Formula; Symmetry; Theory; Atomic volume [A^3/atom]
Mg3SiGe; Pmc21; PET-OMAD-S (machine-learned potential); 19.3